{"formula": "BaCuSe₂(100) slab", "sg": "#129", "case": "9.1 Å thick film", "xc": "PBEsol", "E_surf [J/m^2]": 0.56}
{"formula": "Pt₅Al", "sg": "#12", "xc": "HSE06", "electronic DOS in a window of about ±0.4 eV centered on the Fermi energy [states/eV per atom]": 0.586}
{"formula": "ordered TaW₁.₅Mo₀.₅N₃", "sg": "#8", "xc": "MS0", "electronic DOS in a window of about ±0.4 eV centered on the Fermi energy [states/eV per atom]": 0.446}
{"formula": "Ti₆SiC₂N₂", "sg": "#12", "xc": "PET-MAD-S 1.6 (machine-learned potential)", "shear modulus (VRH average) [GPa]": 134.7, "E_Hill [GPa]": 325.0, "highest zone-center phonon frequency of the computed cell [cm-1]": 642.2, "Poisson's ratio (Hill)": 0.207, "polycrystalline longitudinal sound velocity [km/s]": 8.799, "polycrystalline shear wave velocity [km/s]": 5.349}
{"formula": "AgAl(0001) slab", "sg": "#176", "case": "9.4 Å thick film", "xc": "AM05", "remark": "doubtful: it includes the strain energy of another functional's geometry", "E_surf [J/m^2]": 0.89}
{"formula": "Ta₃NbIr₅", "sg": "#44", "xc": "TM", "remark": "doubtful: it includes the strain energy of another functional's geometry", "formation energy from the elements [eV/atom]": -0.55}
{"formula": "LaY₂AlO₆", "sg": "#31", "case": "scandium substituting for lanthanum (Sc_La), 1/4 substitution", "xc": "PBEsol", "ΔE_sub [eV]": -0.58}
{"formula": "Pb₆S₅Se", "sg": "#47", "case": "arsenic substituting for sulfur (As_S) (site 3 of 3), 1/10 substitution", "xc": "PBEsol", "ΔE_sub [eV]": 1.65}
{"formula": "Ir₄Si₅", "sg": "#11", "case": "cadmium substituting for iridium (Cd_Ir) (next to 3 Ir and 7 Si), 1/16 substitution", "xc": "r2SCAN", "cell length a [angstrom]": 5.901, "cell length b [angstrom]": 3.684, "lattice parameter c [angstrom]": 12.36, "mean distance between the dopant and its 10 nearest neighbours [angstrom]": 2.729, "relative change in volume per atom [%]": 1.513}
{"formula": "InGa₂Sb₃(010) slab", "sg": "#20", "case": "9.4 Å thick film", "xc": "PBEsol+D3(BJ)", "calculated band-gap energy [eV]": 0.00}
{"formula": "La5In3", "sg": "C2/c", "case": "neutral La-on-In antisite (next to 2 In and 8 La), 32-atom cell", "xc": "r²SCAN+SOC", "electronic DOS in a window of about ±0.4 eV centered on the Fermi energy [states/eV per atom]": 1.030}
{"formula": "Fe₅Co₃Pd₂(110) slab", "sg": "#123", "case": "7.7 Å thick film", "xc": "PBEsol", "magnetization M [μB/atom]": 1.99}
{"formula": "tantalum monoarsenide", "sg": "#109", "case": "hafnium substituting for tantalum (Hf_Ta), 1/18 substitution", "xc": "HSE06", "remark": "doubtful: it includes the strain energy of another functional's geometry", "ΔE_sub [eV]": -0.85}
{"formula": "hexagonal LaH₃O₃", "xc": "HSE06", "calculated width of the largest electronic gap close to EF [eV]": 5.367, "calculated gap between the highest occupied and lowest unoccupied levels [eV]": 5.367}
{"formula": "ordered AlTa₀.₅Nb₀.₅O₄", "sg": "#3", "xc": "PBEsol", "mh* (harmonic average over directions) [m0]": 1.549, "shear modulus (VRH average) [GPa]": 99.11, "E_Hill [GPa]": 257.9, "highest zone-center phonon frequency of the computed cell [cm-1]": 838.9, "median optical transition energy E_med [eV]": 8.064, "Poisson's ratio (Hill)": 0.301}
{"formula": "Cu₉SbAs₂S₁₂", "sg": "#121", "case": "germanium substituting for arsenic (Ge_As), 1/4 substitution", "xc": "r²SCAN+SOC", "electronic DOS in a window of about ±0.4 eV centered on the Fermi energy [states/eV per atom]": 0.283}
{"formula": "Y₂SnC(10-10) slab", "sg": "#194", "case": "9.3 Å thick film", "xc": "PET-OMAD-S (machine-learned potential)", "E_surf [J/m^2]": 1.17}
{"formula": "ScZn₃InO₆", "sg": "#160", "case": "neutral oxygen vacancy (V_O) (site 4 of 6), 33 atoms/cell", "xc": "HSE06", "calculated width of the largest electronic gap close to EF [eV]": 1.178, "calculated gap between the highest occupied and lowest unoccupied levels [eV]": 1.017}
{"formula": "CaRuRhC2", "sg": "I-4m2", "case": "(100) surface, 3.7 Å film", "xc": "r2SCAN", "remark": "doubtful", "electron work function [eV]": 4.71}
{"formula": "TaCo₂", "sg": "#227", "case": "indium substituting for cobalt (In_Co), 1/16 substitution", "xc": "TM", "remark": "doubtful", "total spin moment per cell [μ_B]": 2.51}
{"formula": "CaRhAl5", "sg": "P4/mmm", "case": "La substituting for Ca, 1 in 4", "xc": "rVV10+SOC", "remark": "doubtful: it includes the strain energy of another functional's geometry", "ΔE_sub [eV]": -0.50}
{"formula": "RuCuO₄", "case": "(010) thin film, t_film ≈ 9 Å, surface ∥ parent {100}_tet, S replacing the outermost O", "xc": "LDA", "electronic DOS in a window of about ±0.2 eV centered on the Fermi energy [states/eV per atom]": 0.535}
{"formula": "Fe₃CoSi₄", "sg": "#146", "case": "neutral silicon antisite on the cobalt site (Si_Co), 32 atoms per supercell, pure elements as reference", "xc": "r2SCAN", "remark": "doubtful", "defect formation enthalpy ΔHf [eV]": 2.18}
{"formula": "zinc-blende lithium chloride(110) slab", "case": "7.7 Å thick film", "xc": "PBEsol", "E_surf [J/m^2]": 0.24}